Calculated properties

[Pt(SO4)(H2O)3](aq), square planar, singlet, ligand bound by 1 sulfuryl O; ligand, in any protonation state: sulfate; B3LYP-D4/C-PCM with no outer waters; bond length from Pt to the ligand's sulfuryl O: 2.007 Å; d_min(Pt–OH2): 2.039 angstrom; greatest platinum–oxygen bond length to an aqua ligand: 2.072 angstrom